Computed values

compound	symmetry	theory	heat of formation [eV atom⁻¹]
orthorhombic Nb$_{11}$Ti	#65	PET-OMat-S (machine-learned potential)	0.01